Computed values

Formula, Symmetry, Case, Theory, Remark, Result
Rb2SnF6, P-3m1, on the lattice of Rb2GeF6, DFT (PBE), doubtful, directionally averaged hole effective mass (harmonic mean) 5.968 m₀
Ga3ScO6, R3, -, DFT (PBE), -, directionally averaged hole effective mass (harmonic mean) 2.027 m₀
SnZnLi2Se4, I-4, +1% biaxial strain parallel to (001), GLLB-SC, -, directionally averaged hole effective mass (harmonic mean) 0.512 m₀
HgZn5S6, P3m1, same cell size and shape as Cd5HgS6, DFT (PBEsol), -, directionally averaged hole effective mass (harmonic mean) 0.362 m₀
NbInC2, P63mc, +1.2% biaxial strain parallel to (11-20), vdW-DF-C09, doubtful, directionally averaged hole effective mass (harmonic mean) 0.835 m₀
PtPdI4, Pc, -, GLLB-SC, -, directionally averaged hole effective mass (harmonic mean) 0.698 m₀
HfPtS4, P2/m, +3% uniaxial strain along [100], PBE+D3(BJ), -, directionally averaged hole effective mass (harmonic mean) 0.630 m₀; strain energy 1.671 meV atom⁻¹; uniaxial stress σ (positive in tension) 0.960 GPa
Li2FeO3, Cmc21, -1% biaxial strain in the (100) plane, DFT (PBEsol), doubtful: the gap is so narrow that the bands may be inverted, directionally averaged hole effective mass (harmonic mean) 4.180 m₀
ordered AlP0.8As0.2, Imm2, -, optB88-vdW, -, directionally averaged hole effective mass (harmonic mean) 0.460 m₀
ordered Ga0.2Al0.8As, R3m, -, DFT-LDA, -, directionally averaged hole effective mass (harmonic mean) 0.203 m₀
AlB4N5, R3m, -, DFT (PBE), -, directionally averaged hole effective mass (harmonic mean) 1.020 m₀
β-Li2SO4, P21/c, -, r2SCAN meta-GGA, doubtful, directionally averaged hole effective mass (harmonic mean) 6.537 m₀